## tetragonal TiAl(001) on orthorhombic GeS(100)
r²SCAN+rVV10 with HSE06 band edges results
remark: this method failed a lab check: a barrier's change between two metals on one substrate
n-type Schottky barrier: 1.02 eV
p-type Schottky barrier: 0.669 eV

## LaOBr(001) (matlockite type) with a Rh(111) overlayer
r²SCAN+rVV10 with HSE06 band edges results
n-type Schottky barrier: 1.71 eV

## fcc Au(100) on orthorhombic SrZrO$_3$(010)
r²SCAN+rVV10 with HSE06 band edges results
remark: this method failed a lab check: a barrier's change between two metals on one substrate
n-type Schottky barrier: 2.39 eV
p-type Schottky barrier: 2.91 eV

## fcc Ag(100) on monoclinic Pb$_2$O$_3$(10$\bar{1}$)
r²SCAN+rVV10 with HSE06 band edges results
remark: this method failed a lab check: a barrier's change between two metals on one substrate
n-type Schottky barrier: 0.338 eV
p-type Schottky barrier: 1.65 eV